Computed values

At the HSEsol level, CsErS2 in R-3m (remark: without LO-TO splitting) shows a highest phonon wavenumber at q = 0 (without LO–TO splitting) of 283 cm⁻¹.